Simulation summary

| Crystal | Case | Method | Remark | Result |
|---|---|---|---|---|
| reaction Ni(tmeda)Cl2* + AlH(CH3)2* → Ni(tmeda)Cl* + AlH(CH3)2Cl* on Al-terminated NiAl(100) | tmeda: tetramethylethylenediamine | harmonic transition-state theory on rev-vdW-DF2 | this method missed its lab check on barriers; a bond is so stretched that an adsorbate may be little more than its pieces; the barrier may be far too high, as the path may not begin at the reactant's lowest pose; only an estimate, as no saddle converged | base-10 logarithm of the per-site reverse rate constant in s⁻¹ at 300 °C and unit coverages 8.7 |
| C2H2(ads) → 2 CH(ads) on Mo3Si(110) (Si-terminated) with a preadsorbed Si coverage of 17.7 nm⁻² | 1.35 nm² cell | harmonic transition-state theory on RPBE//rev-vdW-DF2 | the surface itself rearranges; an adsorbed state may be short-lived; the search may have missed a lower arrangement of the layer; the barrier may be too low, as DFT didn't follow the whole path | base-10 logarithm of the per-site reverse rate constant in s⁻¹ at 300 °C and unit coverages -3.7 |
| cleavage of chlorine from surface-bound MoCl4, with MoCl3 and Cl both staying adsorbed, on Mo5Si3(110) terminated by silicon | - | harmonic transition-state theory on RPBE//rev-vdW-DF2 | the path may not begin at the reactant's pose; it probably has a faster way to split | base-10 logarithm of the per-site reverse rate constant in s⁻¹ at 300 °C and unit coverages 0.8; log10 of the reactive sticking coefficient at 300 °C 0.0 |
| HCOOH* → HCOO* + H* on Ru(10-15) precovered with 0.6 cymene nm⁻² | 1.69 nm² cell, cymene: p-cymene | harmonic transition-state theory on optB88-vdW//rev-vdW-DF2 | the same calculation in rev-vdW-DF2 missed its lab check on clean surfaces' barriers; the search may have missed a lower arrangement of the layer | base-10 logarithm of the per-site reverse rate constant in s⁻¹ at 300 °C and unit coverages -3.9 |
| the reaction HfBr4* + SiH3* → HfBr3* + SiH3Br* on Si-terminated HfSi(210) (axes b < c < a) | - | harmonic transition-state theory on RPBE//rev-vdW-DF2 | close to its periodic image, so may depend on the cell's size | base-10 logarithm of the per-site reverse rate constant in s⁻¹ at 300 °C and unit coverages 3.5 |
| dissociation of Ir(cyclo[C(CH2CH2)CHCHCHCH])(COD)* into Ir(COD)* and cyclo[C(CH2CH2)CHCHCHCH]* on the Ir(100) surface | cod: 1,5-cyclooctadiene | harmonic transition-state theory on RPBE//rev-vdW-DF2 | close to its periodic image, so may depend on the cell's size; the barrier may be far too high, as the path may not begin at the reactant's lowest pose; no saddle, as the path falls straight to the products | base-10 logarithm of the per-site reverse rate constant in s⁻¹ at 300 °C and unit coverages -3.7 |
| the reaction SiH3CH3* → SiH2CH3* + H* on Si-terminated tetragonal WSi2(112) precovered with 8.0 Cl per nm² | 1.24 nm² cell | harmonic transition-state theory on RPBE//rev-vdW-DF2 | the surface itself rearranges; the layer rearranges into a higher form than its reference, and a lower one may exist; the layer rearranges into a lower form than its reference; the layer has a lower arrangement that the search missed; counts from the reactant's rearranged layer; the top may be too high, as its layer is in a higher form than the reactant's; may include a further rebuilding of the surface | base-10 logarithm of the per-site reverse rate constant in s⁻¹ at 300 °C and unit coverages -1.5 |
| transfer of one hydrogen atom from Si2H6* to the surface, leaving SiH3SiH2*, on NiSi(111) (Ni/Si-terminated, 8.6 preadsorbed CO/nm²) | 1.16 nm² cell | harmonic transition-state theory on RPBE//rev-vdW-DF2 | the surface itself rearranges; the layer rearranges into a higher form than its reference, and a lower one may exist | base-10 logarithm of the per-site reverse rate constant in s⁻¹ at 300 °C and unit coverages 2.9; base-10 logarithm of the reaction probability per incident gas molecule at 300 °C, if not blocked by the layer -20.0 |
| reaction SiH2I2* → SiH2I* + I* on Si-terminated IrSi(011) (axes b < a < c) precovered with 4.4 PF3 per nm² | 1.57 nm² cell | harmonic transition-state theory on RPBE//rev-vdW-DF2 | an adsorbed state may be short-lived | base-10 logarithm of the per-site reverse rate constant in s⁻¹ at 300 °C and unit coverages -2.4 |
| *Al(CH3)2Cl + *RuCl4 → *Al(CH3)2Cl2 + *RuCl3 on the mixed Al/Ru-terminated RuAl(110) surface | - | harmonic transition-state theory on RPBE//rev-vdW-DF2 | a bond is so stretched that an adsorbate may be little more than its pieces; close to its periodic image, so may depend on the cell's size; only an estimate, as no saddle converged; further bonds break past the saddle | base-10 logarithm of the per-site reverse rate constant in s⁻¹ at 300 °C and unit coverages 2.7 |
| conversion of surface-bound Al(CH3)3 and CoCl2 into surface-bound Al(CH3)3Cl and CoCl on Co(0001) | - | harmonic transition-state theory on RPBE//rev-vdW-DF2 | a bond is so stretched that an adsorbate may be little more than its pieces; only an estimate, as no saddle converged; a reactant or product has no intact minimum | base-10 logarithm of the per-site reverse rate constant in s⁻¹ at 300 °C and unit coverages -8.3 |
| bond-breaking step SiI3CH3* → CH3* + SiI3* on C54-TiSi2(131) (a < b < c) terminated in Si/Ti | - | harmonic transition-state theory on RPBE//rev-vdW-DF2 | it probably has a faster way to split; only an estimate, as no saddle converged | base-10 logarithm of the per-site reverse rate constant in s⁻¹ at 300 °C and unit coverages 5.2; log10 of the reactive sticking coefficient at 300 °C -2.1 |